{"formula": "silicon nitride wet-etch step in which aqueous F⁻ with NH4⁺ breaks the Si-N bond of the model cluster Si(OH)3-NHSi(OH)3", "case": "extra explicit H2O: 3, etchant: 1 mol/L, preassociated, mechanism: associative", "xc": "PBE0-D3(BJ)/SMD//B3LYP-D4", "remark": "this method missed its lab check", "free energy of the product complex with respect to the isolated reactants at 25 °C [kJ mol⁻¹]": -27.6}
{"formula": "cleavage of the Ga–N bond by aqueous HF2⁻ in the Ga(OH)2(H2O)-NHGa(OH)2(H2O) cluster model of GaN", "case": "explicit solvation by 3 further H2O, 1 mol dm⁻³ etchant, mechanism in which the metal first coordinates the new ligand", "xc": "ωB97M-V/SMD//B3LYP-D4", "remark": "this method missed its lab check; includes the metal's uptake of water; the metal may hold too few waters; forms with a further bridge, which can be much lower, were left out", "free energy of the product complex with respect to the isolated reactants at 25 °C [kJ mol⁻¹]": -51.4}
{"formula": "In-N bond breaking by HF(aq) in InN modeled as an InCl2(H2O)-NH2 cluster", "case": "explicit solvation by 3 further H2O, 1 mol dm⁻³ etchant, mechanism in which the metal first coordinates the new ligand", "xc": "LC-ωPBE-D3(BJ)/SMD//B3LYP-D4", "remark": "this method missed its lab check; includes the metal's uptake of water; the metal may hold too few waters", "free energy of the product complex with respect to the isolated reactants at 25 °C [kJ mol⁻¹]": -8.2}
{"formula": "H3O⁺-assisted hydrolysis of Ge(OH)–OGeOH (a cluster mimicking GeO) at the Ge–O bond in water", "case": "associative pathway, 3 additional explicit waters, etchant concentration 1 mol/L", "xc": "ωB97M-V/C-PCM//B3LYP-D4", "remark": "this method missed its lab check", "free energy of the product complex with respect to the isolated reactants at 25 °C [kJ mol⁻¹]": -4.2}
{"formula": "acid hydrolysis of the Si–O bond in SiF3-OAl(OH)2(H2O) (aluminum silicate cluster model) with H3O⁺ in aqueous solution", "case": "associative pathway, 3 additional explicit waters, etchant concentration 1 mol/L", "xc": "r2SCAN-D4/SMD//B3LYP-D4", "remark": "this method missed its lab check; includes the metal's uptake of water; the metal may hold too few waters; forms with a further bridge, which can be much lower, were left out", "free energy of the product complex with respect to the isolated reactants at 25 °C [kJ mol⁻¹]": -5.8}
{"formula": "aqueous-phase rupture of the Si–O linkage by H3PO4 in hafnium silicate modeled as the cluster SiF3-OHf(OH)3", "case": "associative pathway, 3 additional explicit waters, etchant concentration 1 mol/L", "xc": "r2SCAN-D4/SMD//B3LYP-D4", "remark": "this method missed its lab check; includes the metal's uptake of water; the metal may hold too few waters; forms with a further bridge, which can be much lower, were left out", "free energy of the product complex with respect to the isolated reactants at 25 °C [kJ mol⁻¹]": -36.3}
{"formula": "Si–C bond breaking by HF molecules in aqueous solution for SiF3–CH2NH2, a cluster model of an unexposed or plasma-treated low-k dielectric film", "case": "associative pathway, 3 additional explicit waters, etchant concentration 1 mol/L", "xc": "DLPNO-CCSD(T)/CBS//B3LYP-D4 plus ωB97M-V/SMD solvation", "remark": "this method missed its lab check", "free energy of the product complex with respect to the isolated reactants at 25 °C [kJ mol⁻¹]": -177.8}
{"formula": "borosilicate glass B-O scission by H3PO4 (aqueous, cluster model B(OH)2-OSi(OH)3)", "case": "associative pathway, 4 additional explicit waters, etchant concentration 1 mol/L", "xc": "PBE0-D3(BJ)/SMD//B3LYP-D4", "remark": "this method missed its lab check", "free energy of the product complex with respect to the isolated reactants at 25 °C [kJ mol⁻¹]": 31.1}